According to HISS, an O vacancy near the interface of amorphous Al2O3 on β-Ga2O3(-201) (6.0 Å into the β-Ga2O3 from interface 1) (remark: one site in one model; the same calculation in HSE06 missed its lab check) has a defect transition energy (+2/0) measured upward from the top of the β-Ga2O3 valence band of 3.96 eV.
At the DFT-r2SCAN level, Pt migration by the vacancy mechanism in Zr (P63/mmc) (on Zr's site, paired with a vacancy of Zr) shows a magnetic moment of Pt in the lowest-energy state of 0.01 μ_B, a relaxation volume in the lowest-energy state of -24.5 Å³ and a minimum Pt-Zr distance in the ground state of 2.91 Å.